Computed values

Within PBEsol, Y-substituted Si site in an a-SiO2 stack with Mo(110) electrodes on both sides and 1.8 more O per square nanometre (interface #1, 3.9 Å from the electrode's outermost atomic layer, in amorphous SiO2, CN = 4 (O), 8.9×10¹³/cm²) (remark: one site in one model; the defect moves or rebonds away from this site; includes a wider rearrangement of the stack; not checked against measurements) is found to have a formation energy at the electrode's Fermi level (against hcp Y and Si) of -3.55 eV.
Within r2SCAN + Boltzmann transport with a constant relaxation time, Sn5Sr3 in Cmcm (after r2SCAN structural relaxation, unit cell with b < a < c) (remark: this method missed its lab check on Hall coefficients for a constant mean free path) is found to have a weak-field ordinary Hall coefficient at 295 K with the magnetic field along the a axis of 1.05 ×10⁻¹⁰ m³/C, an ordinary Hall coefficient R0 at 295 K in a weak field parallel to b (negative for electron-like carriers) of 2.06 ×10⁻¹⁰ m³/C, a weak-field ordinary Hall constant at 295 K for a c-axis field (positive if hole-like) of -2.88 ×10⁻¹⁰ m³/C and a directional mean of the ordinary Hall coefficient for ωcτ ≪ 1 at 295 K (RH < 0 for electrons) of 0.077 ×10⁻¹⁰ m³/C.